| Crystal | System | Theory | Bader atomic charge at a single Al site (distance to defect centre: 1.3 Å) [e] | Bader atomic charge at a single Al site (distance to defect centre: 2.1 Å) [e] | Average partial charge from Bader analysis of 2 oxygen atoms 2.4 Å away from the defect center [e] | Bader atomic charge at a single Al site (distance to defect centre: 2.7 Å) [e] | Bader atomic charge at a single O site (distance to defect centre: 2.7 Å) [e] | Bader charge of one Al atom 2.9 Å from the defect center (lower value of the 2 types at that distance) [e] |
|---|---|---|---|---|---|---|---|---|
| α-aluminium oxide | chlorine dopant on an oxygen site complexed with a fluorine dopant on an oxygen site, net charge 0 e | r²SCAN | 1.27 | 2.51 | -1.65 | 2.50 | -1.70 | 2.37 |